DFT results

Q: What does r²SCAN with semicore states give for an O atom (bonded to 3 In at 2.09 to 2.21 Å) in amorphous InGaZnO4 of low density (5.24 g/cm³) (defect-free, quenched sample 3) (remark: such values missed their lab check; a learned potential made the glass)?
A: The ¹⁷O quadrupole coupling C_Q (eQV_zz/h) is 5.78 MHz.

Q: What does rev-vdW-DF2 give for the band of the antisymmetric C-H stretch of CH3 bonded to Si (2 modes per cell) at the reacting site after the step O-H* + SiMe2(NMe2)2 → O-SiMe(NMe2)2* + CH4 on amorphous SiO2 with 4.1 OH per nm² (1.5 nm² cell) (remark: not checked against measurements; one small patch, and a learned potential made the glass; the product may have lower forms)?
A: The absolute IR intensity A per cell (E-field perpendicular to the surface) is 2.3 km/mol.